{"compound": "amorphous InGaZnO4", "system": "O atom (bonded to 3 In; 3.40 Å from the defect) at interstitial H (charge +1; as a hydroxyl; nearest metals Zn at 2.4 Å, In at 2.7 Å, In at 2.9 Å, Zn at 2.9 Å and In at 2.9 Å)", "method": "r2SCAN", "remark": "such values missed their lab check; a learned potential made the glass; includes a lasting rearrangement of the glass", "quadrupole coupling C_Q of ¹⁷O [MHz]": 3.42, "field-gradient asymmetry η": 0.52}